- TaNi2 (Cmmm), fixed TaRh2 cell: HSE06 (remark: without LO-TO splitting) ω_max(Γ) 148 cm^-1
- LiYS2 (R-3m): PBEsol (remark: without LO-TO splitting) ω_max(Γ) 308 cm^-1